First-principles data

Task: estimate the r2SCANh result for monoclinic KCu4AsS4 (P2_1).
Answer: theoretical smallest valence-to-conduction band separation at the same k-point 2.22 eV